Formula & Symmetry & System & Theory & Remark & Result \\
\hline
gaseous GeF(NH2)2 & - & name: diamidofluorogermanium & ωB97M-V//ωB97X-D3(BJ) & - & cation energy change on optimisation from the neutral molecule's geometry -1.56 eV; energy change of the anion on relaxation from the neutral geometry -0.76 eV \\
Y2B3C2 & Cmmm & r2SCAN structure, axes a < c < b & PBEsol & - & G/A (ballistic) across (001) 0.475 ×10¹⁵ S/m²; G/A (ballistic) across (100) 0.532 ×10¹⁵ S/m²; G/A (ballistic) across (010) 0.671 ×10¹⁵ S/m²; G/A (ballistic) across (110) 0.541 ×10¹⁵ S/m²; G/A (ballistic) across (101) 0.518 ×10¹⁵ S/m²; G/A (ballistic) across (011) 0.496 ×10¹⁵ S/m² \\
the reaction CH3C(C)NCHC* + O* → CH2C(C)NCHC* + OH* on Ni(111) & - & - & harmonic transition-state theory on RPBE//rev-vdW-DF2 & - & base-10 logarithm of the per-site forward rate constant in s⁻¹ at 200 °C and unit coverages -1.8; base-10 logarithm of the per-site forward rate constant in s⁻¹ at 300 °C and unit coverages 0.6; base-10 logarithm of the per-site forward rate constant in s⁻¹ at 400 °C and unit coverages 2.3; log10 of the reverse reaction rate per site in s⁻¹ at unit coverages and 300 °C 12.2 \\
the reaction Ti(CH3)2Cp2* → Ti(cyclo[CCHCHCHCH])(CH3)2(Cp)* + H* on Si-terminated C54-TiSi2(111) & - & - & RPBE//rev-vdW-DF2 & - & Ea,app (from the gas-phase reactant) 1.95 eV \\
wurtzite AlN co-doped with Li (8.33% of cation sites) and Ti (16.7% of cation sites) & - & stress-free, Al₃₆Ti₈Li₄N₄₈ SQS supercell, one configuration & r²SCAN+rVV10 & - & effective coordination number of N 3.9; average bond distance of N to its bonded neighbors 1.902 angstrom \\
In-Zn-O in the amorphous phase (In:Zn at. ratio 1:3) & - & O atom (bonded to 4 Zn; 3.59 Å from the defect) at an O vacancy holding one H (charge +1; as H on metal; the missing O was bonded to 1 In and 3 Zn; nearest metals Zn at 1.9 Å, Zn at 2.0 Å, In at 2.3 Å, Zn at 2.4 Å and Zn at 3.1 Å) & r2SCAN & not checked against measurements; a learned potential made the glass; without the cell's charged background, about 0.2 eV higher per unit of positive charge; with the core hole its sign may differ & O 1s binding energy shift in the initial-state approximation, relative to the O mean in the pristine film -0.21 eV; O 1s binding energy shift in the initial-state approximation, relative to the same atom without the defect 0.15 eV \\
orthorhombic disilicon dinitride oxide & Cmc2₁ & Hᵢ, ground-state configuration in each charge state & HSE06 & not checked against measurements & change in charged-state formation energy at EF = VBM, q = +1, hydrostatic ΔV/V = -1.5% -50 meV; change in charged-state formation energy at EF = VBM, q = +1, hydrostatic ΔV/V = +1.5% 34 meV; E_form(ε_biax = -2%) − E_form(ε_biax = 0), (001) plane, q = +1, EF = EV -179 meV; E_form(ε_biax = +2%) − E_form(ε_biax = 0), (001) plane, q = +1, EF = EV 48 meV; formation energy change ΔE_form at the VBM for defect charge +1 (uniaxial stress ∥ [100], -1% strain) -31 meV; formation energy change ΔE_form at the VBM for defect charge +1 (uniaxial stress ∥ [100], +1% strain) 28 meV \\
interstitial Tl in amorphous SiO₂ & - & charge state +3, EF at midgap, averaged over the lowest-energy site of each cell & DD-PBE0 on r²SCAN geometries & not checked against measurements; a learned potential made the glass & solution energy (atomic Tl reference) 5.68 eV \\